Simulation summary

Formula & Space group & System & Theory & Remark & Result \\
\hline
orthorhombic Mo$_{2}$C & - & at 600 K & r2SCAN & metallic, and in good metals electrons carry most of the heat; by r2SCAN, their part is 22 W/(m K) at 300 K; the lattice part leaves out scattering by electrons, so may be too high & lattice thermal conductivity (a) 10 W/(m K); lattice thermal conductivity (b) 11 W/(m K); lattice thermal conductivity (c) 12 W/(m K) \\
Ba$_{2}$YCu$_{5}$S$_{6}$ & C2/m & at 300 K & r2SCAN & - & lattice thermal conductivity 1.3 W/(m K); isotopically pure lattice thermal conductivity 1.3 W/(m K); lattice thermal conductivity in 100 nm grains 1.0 W/(m K); lattice thermal diffusivity 0.68 mm²/s; isochoric heat capacity 1.93 MJ/(m³ K); heat capacity weighted anharmonic linewidth percent of frequency 5.7 \\
Y$_{3}$GaO$_{6}$ & Cmc2$_{1}$ & at 600 K & r2SCAN & - & lattice thermal conductivity (a) 3.0 W/(m K); lattice thermal conductivity (b) 2.4 W/(m K); lattice thermal conductivity (c) 3.7 W/(m K) \\
Cu$_{2}$FeSn$_{3}$S$_{8}$ & R$\bar{3}$m & at 600 K & r2SCAN & - & lattice thermal conductivity 1.7 W/(m K); isotopically pure lattice thermal conductivity 1.7 W/(m K); lattice thermal conductivity in 100 nm grains 1.3 W/(m K); lattice thermal diffusivity 0.85 mm²/s; isochoric heat capacity 2.03 MJ/(m³ K); heat capacity weighted anharmonic linewidth percent of frequency 7.6 \\